{"formula": "Ba2GaAl", "sg": "R3m", "case": "Cu substituting for Ga, 1 in 7", "xc": "r2SCAN meta-GGA", "energy of substitution [eV]": 1.3}
{"formula": "CaLaPTe", "sg": "R3m", "xc": "mBEEF", "computed band gap Eg [eV]": 1.4}
{"formula": "NbPtS2Se2", "sg": "Pm", "case": "sheet, 1 layer", "xc": "rVV10", "DOS near EF (about ±0.2 eV) [states/eV per atom]": 0.670}
{"formula": "MgAu2AgAl2", "sg": "P-3m1", "case": "(10-10) surface, film thickness 11.6 Å", "xc": "DFT (PBEsol)", "E_surf [J/m2]": 1.3}
{"formula": "In2GaAlP4", "sg": "Pm", "case": "neutral P interstitial, 32-atom cell, from the pure elements", "xc": "r2SCAN+rVV10", "formation energy E_f [eV]": 3.4}
{"formula": "V4Mo5", "sg": "C2/m", "case": "(110) surface, film thickness 14.9 Å", "xc": "DFT (PBEsol)", "E_surf [J/m2]": 3.4}
{"formula": "As7P", "sg": "P1", "xc": "vdW-DF2", "volume per atom [Å^3/atom]": 27}
{"formula": "MgSc2Al9", "sg": "P4/mmm", "case": "neutral V_Sc center, 48 atoms/cell", "xc": "DFT (PBEsol)", "DOS near EF (about ±0.4 eV) [states/eV per atom]": 0.365}